Simulation summary

| Formula | Space group | System | Functional | Remark | Result | observed |
|---|---|---|---|---|---|---|
| Ti2CTe2 | I4/mmm | - | r2SCAN+rVV10 | without LO-TO splitting | top zone-centre optical mode 537 cm-1 | - |
| CaPbTi2O6 | Amm2 | - | PBE | - | εs 25 | Ca0.50Pb0.50TiO3 (alloy): static permittivity = 525 (298 K, approximate, ~80 nm thick polycrystalline film) |
| TiPdAgAl | F-43m | - | PET-MAD-S 1.6 (machine-learned potential) | - | atomic volume 16 Å³/atom | - |
| Al4TeSeS2 | P3m1 | P3m1 order with 25% unlike pairs | PBE+D3(BJ) | - | atomic volume 24 Å³/atom | - |